We ran DFT-r2SCAN on Mg migration by the interstitial mechanism in Ti5Si3 in P63/mcm and found that its magnetic moment of Mg (at the transition state) is 0 μB, its relaxation volume (at the transition state) is 18.7 Å³, its shortest Mg-Ti distance (at the transition state) is 2.32 Å and its shortest Mg-Si distance (at the transition state) is 2.85 Å. When one excess Mg atom in tantalum disilicide in P6₂22, no. 180 (having taken the site of one Si, which it pushed off) is calculated with DFT-r2SCAN, the magnetic moment of Mg is 0 μB, the relaxation volume is 22.9 Å³, the shortest Mg-Si distance is 2.31 Å and the shortest Mg-Ta distance is 2.55 Å. When Mg diffusing by the vacancy mechanism in vanadium aluminum carbide in P6₃/mmc, no. 194 (on Al's site, paired with a vacancy of Al) is calculated with DFT-r2SCAN, the magnetic moment of Mg (in the lowest state) is 0 μB, the relaxation volume (in the lowest state) is 3.1 Å³, the shortest Mg-V distance (in the lowest state) is 2.75 Å and the shortest Mg-Al distance (in the lowest state) is 2.88 Å.